[a dielectric-dependent hybrid + spin-orbit coupling] junction between Bi₀.₅La₀.₅ScO₃ and SrZrO₃ (substrate: Sr₀.₅Pb₀.₅Zr₀.₅Sn₀.₅O₃(001)) (remark: this method failed a lab check: barrier for electrons): conduction band offset ΔEc (positive if lower in Bi0.5La0.5ScO3) = 1.006 eV